G₀W₀@r²SCAN run on GaAl2Se2S2 [P-3m1] finished: computed Eg (G0W0) = 2.98 eV
evGW0 run on Ba6Ga10Al2O23(O2) [C2] finished: computed band gap Eg = 6.2 eV